First-principles data

[DFT (r2SCAN)] V_O near the a-HfO2/a-SiO2 interface, 5.5 Å into the amorphous SiO2 from interface 1 (remark: one site in one model; shallow levels aren't counted): stable charge with the Fermi level at the VBM of amorphous HfO2 = 2 e, stable charge with the Fermi level at the CBM of amorphous HfO2 = 0.00 e
[TASK] H_i near the a-HfO2/a-Al2O3 interface, 1.9 Å into the amorphous Al2O3 from interface 1, bonded to 1 O at charge +1, bonded to 2 Al at charge -1 (remark: one site in one model; shallow levels aren't counted): stable charge with the Fermi level at the VBM of amorphous HfO2 = 1 e, stable charge with the Fermi level at the CBM of amorphous HfO2 = -1 e